Simulation summary

[r2SCAN+SOC] Hf8C3N3 (P-1), neutral C vacancy (site 1 of 2), 28-atom cell: density of electronic states g(E) within roughly 0.4 eV on either side of the Fermi level = 0.436 states/eV per atom